First-principles data

Formula, Symmetry, Case, Theory, Remark, Result, observed
PbCdI4, C2/m, "free-standing 2D crystal, 1 layer", r2SCAN+D3(BJ), -, ΔE_f -0.90 eV per atom, -
chalcopyrite magnesium silicon phosphide, -, -, hybrid DFT (HSE06), -, computed widest gap in the density of states around E_F 1.991 eV; computed energy gap between occupied and unoccupied states 1.991 eV, "band gap = 2.03 eV (chalcopyrite, 298 K, pseudodirect, E perpendicular to c, photoconductivity)"
In4GaAlSb6, Pmm2, "cadmium replacing indium (site 2 of 4), 1 in 8", r2SCAN+rVV10, -, density of electronic states g(E) within roughly 0.4 eV on either side of the Fermi level 0.386 states/eV per atom, -
NbRh, Pmma, "(110) surface plane, 3.7 Å film", DFT (r2SCAN), -, density of electronic states g(E) within roughly 0.2 eV on either side of the Fermi level 0.743 states/eV per atom, -
Ca4InSnGe4, P4/m, -, WC, -, density of electronic states g(E) within roughly 0.4 eV on either side of the Fermi level 0.431 states/eV per atom, -
WAlN2, P3m1, "neutral nitrogen self-interstitial, 32-atom cell", r2SCAN+SOC, -, density of electronic states g(E) within roughly 0.4 eV on either side of the Fermi level 0.183 states/eV per atom, -
AgZnAsO4, I-4, "(100) surface, 12.4 Å film", r2SCAN+rVV10, doubtful: it includes the strain energy of another functional's geometry, surface energy 0.82 J m-2, -
W2S3Te, P2/m, "sheet, 2 layers", HISS, -, computed smallest direct gap 2.019 eV; hole eff. mass (directional harmonic avg.) 1.817 m0, -
LaAlGe, -, "(110) film, about 8 Å thick", DFT-PBEsol, -, lattice parameter along the a axis 6.099 Å; cell length b 14.78 Å; average nearest-neighbor distance 2.688 Å; out-of-plane distance between the outermost atoms 5.988 Å, -
Fe3Ir8, -, "thin (100)-oriented layer, about 8 Å thick ({510} on the underlying cubic axes), with Pt for the outermost Ir", hybrid DFT (HSE06), -, magnetic moment 1.10 μ_B/atom, -
Cu2CdGeSTe3, Cm, "phosphorus replacing tellurium (site 1 of 2), 1 in 12", DFT (r2SCAN), -, lattice parameter along the a axis 8.365 Å; cell length b 8.440 Å; c-axis length 7.115 Å; average nearest-neighbor distance at the 4-coordinate dopant site 2.349 Å; relative change in mean atomic volume -2.352 %, -
SnGe4C, I-4m2, "(100) surface, 7.6 Å film, hydrogen-capped", hybrid DFT (HSE06), doubtful: it includes the strain energy of another functional's geometry, surface energy γ relative to the bulk crystal and gas-phase H2 -0.317 J m-2, -
Ag2InGaTe4, I-42m, "neutral Ag-on-Ga antisite, 32-atom cell, from the pure elements", DFT (LDA), doubtful: it includes the strain energy of another functional's geometry, formation energy E_f 1.40 eV, -
Pt2Au2Cu3, P-1, "(100) surface, 8.1 Å film", DFT (LDA), -, computed bandgap energy 0.00 eV, -
Ir6Zn3Al2Ga, Cmmm, -, hybrid DFT (HSE06), -, volume per atom 13.5 A^3/atom, -
Ca2TaPt3Ge4, C222, "Sb substituting for Ge (site 3 of 3), 1 in 12", DFT (r2SCAN), -, lattice parameter along the a axis 5.918 Å; cell length b 5.925 Å; c-axis length 11.06 Å; average nearest-neighbor distance at the 5-coordinate dopant site 2.725 Å; relative change in mean atomic volume 1.712 %, -
TiAl7, C2/m, "tantalum replacing titanium, 1 in 9", HISS, doubtful, density of electronic states g(E) within roughly 0.4 eV on either side of the Fermi level 0.376 states/eV per atom, -
Pb6Se5Te, P-3m1, "bismuth replacing lead (site 1 of 3), 1 in 18", hybrid DFT (HSE06), doubtful: it includes the strain energy of another functional's geometry, substitution energy E_sub 1.21 eV, -
Zr2TiN, Immm, "(010) surface plane, 6.1 Å film", r2SCAN+SOC, -, electron work function 3.24 eV, -
Sn4Si4C3Ge5, P1, -, DFT (r2SCAN), -, density of electronic states g(E) within roughly 0.4 eV on either side of the Fermi level 0.079 states/eV per atom, -
La4Ge3, I-43d, -, DFT (r2SCAN), -, lattice parameter along the a axis 9.396 Å, a = 9.356 Å (Th3P4 type)
Cs2Rh2NiS4, -, "(110) film, about 8 Å thick (on the ordered crystal's own axes)", DFT (r2SCAN), -, density of electronic states g(E) within roughly 0.2 eV on either side of the Fermi level 0.592 states/eV per atom; spin polarization near the Fermi level 17.55 %; largest local magnetic moment (spin contribution) 0.503 Bohr magnetons, -
CaTaIr, P4/nmm, "(101) surface plane, 7.5 Å film", DFT (r2SCAN), -, average nearest-neighbor distance 2.704 Å; film thickness (nucleus to nucleus) 6.490 Å; minimum atomic pair distance r_min 2.412 Å, -
In3AsSb2, Cmc2_1, "(010) surface plane, 9.3 Å film", DFT-PBEsol, -, surface energy 0.36 J m-2, -